CaMg2AsSb (P3m1), (11-20) surface, 6.7 Å film by PBEsol -> CBM depth below vacuum 3.65 eV
B1 Ga2 N2 P1 (Imm2), (100) surface, 9.6 Å thick film by HSE06 -> CBM depth below vacuum 3.32 eV
Al1 In1 Te3 (P21/c), (010) surface, 12.2 Å thick film by HSE06 -> CBM depth below vacuum 4.44 eV
Mo1 S4 Te4 W3 (Cm), two-dimensional (2D) nanosheet, number of layers: 1 by HSE06 -> CBM depth below vacuum 3.62 eV
La4 S1 Se5 (Immm), (100) surface, 8.6 Å thick film by PBEsol -> CBM depth below vacuum 3.63 eV
Na1 Rb1 Se1 (P4/nmm), (100) surface, 4.8 Å thick film by r2SCAN -> CBM depth below vacuum 0.92 eV
Ge3 O4 (Pbam), (010) surface, 16.7 Å thick film by PBEsol -> CBM depth below vacuum 4.12 eV
HgZn3STe3 (P3m1), (11-20) surface, 4.2 Å film by BEEF-vdW -> CBM depth below vacuum 3.54 eV